Ca2AcPaSb4 [P2/m]
functional: r²SCAN+rVV10 shifted to the HSE06 gap
refractive index at 589 nm (nearly perpendicular to the ab plane): 3.12
refractive index at 589 nm (along b): 3.31
refractive index at 589 nm (at 3° from a): 3.23

BaMgGe [P6_3/mmc]
functional: r²SCAN shifted to the HSE06 gap
refractive index at 589 nm (across c): 3.34
refractive index at 589 nm (along c): 3.03

C6H8Br2HgN2 [P-1]
functional: r²SCAN+rVV10 shifted to the HSE06 gap
refractive index at 589 nm (at 33° from a): 1.76
refractive index at 589 nm (at 26° from c): 1.88
refractive index at 589 nm (at 53° from b): 2.11

LiBaScS3 [Cmcm]
functional: r²SCAN shifted to the HSE06 gap
refractive index at 589 nm (along a): 2.56
refractive index at 589 nm (along b): 2.44
refractive index at 589 nm (along c): 2.51